Computed values

formula	space group	case	method	surface energy [J/m2]
tetragonal BaAu$_{2}$Sn$_{2}$	P4/nmm, tetragonal	(100) surface plane, 7.1 Å thin film	DFT (PBEsol)	0.77